1. Bi2MgO6 (bismuth magnesium oxide) (space group P4_2/mnm): r²SCAN bulk modulus K 142 GPa
2. Li2AgSb (space group F-43m): r²SCAN bulk modulus K 50 GPa
3. Ho2Th (space group R-3m): r²SCAN bulk modulus K 48 GPa
4. paraelectric LiNbO3: r²SCAN bulk modulus K 159 GPa [experiment: LiNbO3 (R3c): bulk modulus = 112 GPa]